When SbGe2 (space group P2) is calculated with DFT (PBE), the formation energy is 0.22 eV per atom. We ran HSE06@PBE on the (11-20) surface of 2H-SiC (space group P63mc) (hydrogen-terminated film, 7.7 Å thick) and found that its ionization energy is 5.78 eV.